Crystal; Symmetry; System; Theory; Remark; Result
ordered Cd0.5Zn0.5S(001) surface; P-4m2, no. 115; terminated by half a plane of Zn, with S beneath, from the bulk band edges; r²SCAN; -; electron affinity 4.02 eV
HgIn4P4S; R3m; (01-120) surface, ending in Hg over In4P4S, from the bulk band edges; r2SCAN+rVV10; -; ionization energy 5.33 eV
Sn0.167Mg2.833N2; Ia-3, no. 206; randomly substituted solid solution; r²SCAN; The cell didn't keep the structure that is given, since the atoms of one kind of site moved 0.27 Å together, so its values are those of a distorted form; "mixing energy 35.0 meV/atom; interaction parameter 1.113 eV per shared site; density 3.08 g/cm³; volume above Vegard's law 0.1 %"
V2NiRh3; Cmmm; (110) surface, ending in half a plane of Ni over Rh; r²SCAN; -; moment within spheres of topmost atoms (V) 1.28 μB
Cu5La5O13(100) surface; P4/m, no. 83; O-terminated, with La beneath; r²SCAN; -; work function 3.77 eV
FeSnF4; P-1; (100) surface, ending in F over Fe, from the bulk band edges; HSE06; -; ionization energy 5.53 eV
Dy2OS2; P21/c; V on Dy's site, site 4e at 0.08 0.14 0.32; r2SCAN with HSE06 band edges; -; "zero phonon line (hole capture at charge -1) 2.11 eV; relaxation energy (hole capture at charge -1) 0.81 eV; mean phonon energy (hole capture at charge -1) 40 meV; lower bound on the Huang Rhys factor (hole capture at charge -1) 20.1; classical barrier to nonradiative capture (hole capture at charge -1) 0.52 eV; emission peak if radiative (hole capture at charge -1) 1.30 eV"
tetragonal double perovskite GaO6SbSr2; -; point defect Ga_Sb; r2SCAN with HSE06 band edges; -; emission width at 300 K (electron capture at charge -1) 0.61 eV
devitrite (Ca3Na2O16Si6); -; point defect P_Si, 2i site, fractional coordinates 0.29, 0.92, 0.65, growth regime where this defect forms most readily; r2SCAN with HSE06 band edges; -; "formation energy with Fermi level at valence band top (charge +1) -2.48 eV; formation energy with Fermi level at valence band top (charge -1) 7.48 eV"
MnTe4V; P2/m, no. 10; -; r2SCAN+rVV10; -; calculated band gap with spin-orbit coupling 0.00 eV
BaZnAsF; P4/nmm; (101) surface, ending in Ba over ZnF; r²SCAN; -; tensile surface stress averaged over directions 0.2 N/m
AgInMg2S4; I-42m, no. 121; point defect Li_Mg; r2SCAN with HSE06 band edges; further charges may be stable; emission width at 300 K (electron capture at charge 0) 0.32 eV